{"formula": "the reaction SiBr2I* → SiBrI* + Br* on Si/Ti-terminated C54-TiSi2(131) (axes a < b < c)", "xc": "RPBE//rev-vdW-DF2", "remark": "not checked against measurements; a bond is so stretched that an adsorbate may be little more than its pieces", "surface reaction energy ΔE, each adsorbate in its own cell [eV]": -1.20}
{"formula": "AlH₃I* + ZrI₃* → ZrHI₃* + AlH₂I* on the Al-terminated (110) surface of D0₂₃ ZrAl₃", "xc": "RPBE//rev-vdW-DF2", "remark": "this method puts whole depositions too far uphill", "surface reaction energy ΔE, each adsorbate in its own cell [eV]": -0.64}